| Compound | Space group | Theory | Excess of the least direct gap over the band gap by DD-r2SCANH [eV] |
|---|---|---|---|
| CdAl4Sb4S | R3m | DD-r2SCANH with spin-orbit coupling | 0.00 |
| silver zinc tin sulfide (Ag$_{2}$ZnSnS$_{4}$) | I$\bar{4}$ | DD-r2SCANH with spin-orbit coupling | 0.00 |
| Rb$_{2}$HgO$_{2}$ | I4/mmm | DD-r2SCANH with spin-orbit coupling | 0.33 |
| MgZnO2 | I-42d | DD-r2SCANH with spin-orbit coupling | 0.00 |
| MgSn$_{2}$O$_{3}$ | Pnma | DD-r2SCANH with spin-orbit coupling | 0.40 |
| MgHgS$_{2}$ | P$\bar{4}$m2 | DD-r2SCANH with spin-orbit coupling | 0.00 |
| monoclinic GaAlO$_{3}$ | C2/m | DD-r2SCANH with spin-orbit coupling | 0.05 |
| BaRh$_{2}$Si$_{9}$ | C2/c | DD-r2SCANH with spin-orbit coupling | 0.18 |